DFT results

Within r2SCAN+rVV10, KNbTe2 (P31m) is found to have a calculated band gap of 0.53 eV.
Within r2SCAN, VP2 (vanadium diphosphide) (#140) is found to have a formation energy of -0.53 eV per atom.